First-principles data

| compound | symmetry | case | method | remark | net magnetization [μB/atom] |
|---|---|---|---|---|---|
| CaMg<sub>2</sub>VO<sub>4</sub> | Cmmm | - | r2SCAN | not the ground state | 0.38 |
| MnBeGeSiAs<sub>4</sub> | I-4 | - | LDA | - | 0.61 |
| D03 Fe<sub>3</sub>Ga | Fm-3m | +2.25% shear deformation between [001] and [110] | TM | - | 1.69 |
| MnPt<sub>5</sub> | P4/mmm | - | HSE06 | not the ground state | 0.50 |
| manganese disilicide | P4/mmm | - | r²SCAN+SOC | - | 0.25 |
| FePt<sub>2</sub>Zn | P4/mmm | - | r²SCAN+rVV10 | - | 0.93 |
| Mg3Mn3Se4Te2 | P3m1 | - | PBEsol+SOC | not the ground state | 1.24 |
| HfRuVSi2 | I-4m2 | - | PBEsol | - | 0.13 |